Simulation summary

crystal	system	functional	Rh-O separation at the saddle point for the dissociating bond [Å]	abs(ν_imag) at the TS, rigid slab [cm^-1]	q_ads(TS), net Bader charge [e]	zero-point vibrational energy correction to the forward reaction barrier [eV]
RhO(acac)(ads) → RhO(ads) + acac(ads) on Rh(100)	acac: acetylacetonate	rev-vdW-DF2	2.83	57	-1.28	-0.04